Simulation summary

orthorhombic Ba3Al2Ge3 (Cmcm, no. 63) by PBEsol => formation energy -0.5 eV per atom
monoclinic Ag2TeO3 (silver(I) tellurite) (P2_1/c, no. 14) by HSE06+D3 => formation energy -0.5 eV per atom
hexagonal LaNi4Ga6 (P-6m2, no. 187) by r2SCAN => formation energy -0.5 eV per atom
Sm2RuIr3 (P63/mmc) by r2SCAN => formation energy -0.7 eV per atom
monoclinic NaCu(SO4)F (C2/c, no. 15) by r²SCAN+U => formation energy -1.8 eV per atom
monoclinic Zr3TiN (C2/m, no. 12) by PBEsol => formation energy -0.8 eV per atom
monoclinic Cu2CdSiSe3S (Cm, no. 8) by r2SCAN => formation energy -0.5 eV per atom
orthorhombic SrHfO3 (strontium hafnium oxide) (Cmcm, no. 63) by r²SCAN+rVV10 => formation energy -3.7 eV per atom [lab value: SrHfO3 (monoclinic): formation enthalpy = -1783.6 kJ/mol (298 K)]
orthorhombic InGaS3 (Cmc2_1, no. 36) by optB86b-vdW => formation energy -0.7 eV per atom
trigonal Pb2SeBr2 (P-3m1, no. 164) by r²SCAN+rVV10 => formation energy -0.9 eV per atom
Ba3AlP3 (Cmce) by r2SCAN => formation energy -1.2 eV per atom
triclinic Mg7OsBe8Si16P32 (P1, no. 1) by r²SCANh => formation energy -0.4 eV per atom
monoclinic Sr6Si2O (P2_1/c, no. 14) by r2SCAN => formation energy -0.9 eV per atom
rhombohedral CdC2Se2O6F6 (R-3, no. 148) by HSE06+D3 => formation energy -1.1 eV per atom
HgCd2Te2Se (Cm) by r²SCAN+rVV10 => formation energy -0.4 eV per atom
δ-Sb2Te by r²SCAN+D4 => formation energy -0.1 eV per atom
monoclinic Ta2Nb3C4F (Cm, no. 8), no spin by r2SCAN => formation energy -0.9 eV per atom
monoclinic Sc3CO2 (C2/m, no. 12) by r2SCAN => formation energy -2.6 eV per atom
tetragonal Tl3HgBr5 (I4/mcm, no. 140) by HSEsol => formation energy -0.8 eV per atom
InRh2S4 (Fd-3m) by r2SCAN => formation energy -0.6 eV per atom
tetragonal ZnBeSi2N4 (I-4, no. 82) by r2SCAN => formation energy -1.1 eV per atom
monoclinic SrGaN (P2_1/m, no. 11), no spin by r2SCAN => formation energy -0.7 eV per atom
Ag2HgSiTe3Se (Cm) by r²SCAN+rVV10 => formation energy -0.1 eV per atom
Rb2ZrAs2 (Ibam) by r2SCAN => formation energy -0.9 eV per atom